First-principles data

Q: What does r2SCAN+U give for La3TiO6 in Cmc2_1, orthorhombic?
A: The Curie temp. is 1.9 K, the mean-field critical temperature is 5.6 K, the Curie–Weiss temperature is 5.6 K, the magnon bandwidth is 5.9 meV, the spin wave stiffness D is 4.7 meV Å² and the exchange stiffness A is 0.01 pJ/m.